DFT results

- interstitial O near the interface of amorphous Al2O3 on monolayer MoS2, 0.2 Å into the monolayer MoS2 from interface 1, bonded to 1 S at charge 0, bonded to 1 Al + 1 S at charge -2: r2SCAN+rVV10 (remark: one site in one model; one charge is only metastable; includes a wider rearrangement of the stack; the defect moves or rebonds away from this site; not converged with the cell's size; the same calculation in HSE06 missed its lab check) (0/-1) charge transition level above the VBM of monolayer MoS2 1.92 eV, (0/-2) charge transition level above the VBM of monolayer MoS2 1.89 eV